Simulation summary

HSE06@PBE predicts that F12KLiSb2 in R-3m, rhombohedral has a calculated E_gap of 7.49 eV.
LAK gives AlBi4CdSr2 in I-4m2, tetragonal a calculated E_gap of 0.00 eV.